{"formula": "p(2×2) asymmetric-dimer phase of bare Si(100)", "case": "band of the antisymmetric deformation of CH3 bonded to C (mixed with the antisymmetric deformation of CH3 bonded to N; scissor of CH2 bonded to C and N; 8 modes per cell) at the reacting site after the step Hf(NEtMe)4 → Hf(NEtMe)3* + NEtMe*, cell area 1.2 nm²", "xc": "r²SCAN+rVV10", "remark": "not checked against measurements; this method's intensities are noisy on Si and Ge, and weak ones by twofold or more; the product may have lower forms", "IR intensity per cell with the field normal to the surface [km/mol]": 4.9}
{"formula": "H-terminated Ge(110) (apart from the reaction site)", "case": "band of the symmetric Ge-H stretch of GeH3 bonded to Ge (one mode per cell) at the reacting site before the step GeH3* → GeH* + H2(g) (at two bonded surface atoms (Ge-GeH3 and Ge-H)), cell area 1.4 nm²", "xc": "r²SCAN+rVV10", "remark": "not checked against measurements; this method's intensities are noisy on Si and Ge, and weak ones by twofold or more", "IR intensity per cell with the field normal to the surface [km/mol]": 47}
{"formula": "low-cristobalite SiO2(101) (single-silanol coverage: 4.9 nm⁻²)", "case": "band of the antisymmetric C-H stretch of CH3 bonded to N (the higher in wavenumber of 2 such; 3 modes per cell) at the reacting site after the step O-H* + HfCp(NMe2)3 → O-Hf(C5H5)(NMe2)2* + HNMe2, cell area 1.6 nm²", "xc": "r²SCAN+rVV10", "remark": "not checked against measurements; the product may have lower forms", "IR intensity per cell with the field normal to the surface [km/mol]": 5.0}
{"formula": "β-Si3N4(0001) covered with NH2 (6.0 nm⁻²) and NH (6.0 nm⁻²)", "case": "band of the skeletal bend at Mo bonded to five C and N (mixed with the skeletal bend at C bonded to Mo and O; 2 modes per cell) at the reacting site after the step Mo(CO)6 → Mo(CO)5* + CO, cell area 1.5 nm²", "xc": "rev-vdW-DF2", "remark": "not checked against measurements; the product may have lower forms", "IR intensity per cell with the field normal to the surface [km/mol]": 27}
{"formula": "AlN(0001), with NH2 on three in four of the top Al atoms and NH3 on the rest", "case": "band of the N-H stretch of hydrogen-bonded NH3 bonded to Al (the higher in wavenumber of 2 such; 3 modes per cell), 1.0 nm² cell", "xc": "r²SCAN+rVV10", "remark": "not checked against measurements; the slab has an unscreened polarization field", "IR intensity per cell with the field normal to the surface [km/mol]": 0.6}
{"formula": "hydroxylated monoclinic HfO2(-111), with 2.3 terminal OH and 2.3 bridging OH per nm²", "case": "band of the bend of OH bonded to two Hf (the higher in wavenumber of 2 such; one mode per cell) at the reacting site before the step OH* + CF3COOH → O2CCF3* + H2O, 1.3 nm² cell", "xc": "r²SCAN+rVV10", "remark": "not checked against measurements", "IR intensity per cell with the field normal to the surface [km/mol]": 0.4}
{"formula": "hydroxylated bixbyite-phase In2O3(111) with 3.4 × 10¹⁴ bridging OH per cm²", "case": "band of the rock of CH3 bonded to Si (mixed with the antisymmetric Si-C stretch of CH3 bonded to Si; the 3rd highest in wavenumber of 3 such; 3 modes per cell) at the reacting site after the step O-H* + SiMe3(NMe2) → O-SiMe3* + HNMe2, cell area 1.8 nm²", "xc": "r²SCAN+rVV10", "remark": "not checked against measurements; noisy force constants; the product may have lower forms", "IR intensity per cell with the field normal to the surface [km/mol]": 0.4}
{"formula": "otherwise hydrogen-passivated Si0.25Ge0.75(001)-2×1 surface", "case": "band of the umbrella of GeH3 bonded to Si (2 modes per cell) at the reacting site after the step Ge2H6(g) → GeH3* + GeH3* (at the two atoms of one dimer (bare Si and bare Si)), cell area 2.5 nm²", "xc": "DFT (PBEsol)", "remark": "not checked against measurements; the product may have lower forms", "IR intensity per cell with the field normal to the surface [km/mol]": 140}